DFT results

[PBEsol] hydrogen-terminated Si(001) 2×1 surface, band of the Si-H stretch of SiH2 bonded to two Si (the lower in wavenumber of 2 such; one mode per cell) at the reacting site before the step H* + H* → H2(g) (with both atoms from the first of two neighbouring top atoms that aren't dimerised (SiH-H and GeH-H); each site atom also has an outer H), cell area 2.4 nm²: mean length of the stretching bonds = 1.509 Å
[r²SCAN+rVV10] hydroxylated α-cristobalite SiO₂(101) (single silanols, 4.9 OH/nm²), band of the Si-O stretch of OH bonded to Hf and Si (mixed with the motion of the slab's own bonds; one mode per cell) at the reacting site after the step O-H* + Hf(NEtMe)4 → O-Hf(NEtMe)3* + HNEtMe, cell area 1.6 nm² (remark: the product may have lower forms): mean length of the stretching bonds = 1.649 Å, Cartesian force constant between the bond's two atoms (along the bond) = 22.5 eV/Å², share of the named motion in the band = 65 %